First-principles data

inverse spinel Cd2O4Sn [Imma, #74] by HSE06 (remark: doubtful: it includes the strain energy of another functional's geometry) => energy relative to the Pbam phase 2.630 meV/atom